crystal, symmetry, method, volume [Å³ per atom]
Mg4IrCu, P4/mmm, DFT-PBEsol, 16.9
Y₃Zn₂Si₄, C2/m, DFT-PBEsol, 18.6
BaCa2Zn2Ga2, R-3m, PET-MAD-S 1.6 (machine-learned potential), 26.8
CrW₅Os₂S₈, P1, DFT-PBEsol, 15.3